First-principles data

reaction of ZrCl4 with SiH2Cl2 to form Zr(SiHCl2)Cl3 and HCl in the gas phase by ωB97X-D3(BJ) (remark: an atom bridges the metal and another atom in the product) -> Zr-Si distance (new bond in the first product) 2.64 Å, Zr-Si Mayer bond order (new bond in the first product) 0.79, Hirshfeld charge on the Zr in the first product 0.49 e
gaseous Zr(SiH3)(NMe2)3⁺, doublet, cation of: tris(dimethylamido)(silyl)zirconium by ωB97X-D3(BJ) -> Zr-Si distance 2.698 Å, Zr-N distance (center to ligand) 2.010 Å, N-Zr-N angle 116 degrees, smallest N-Zr-Si angle 78 degrees, largest N-Zr-Si angle 79 degrees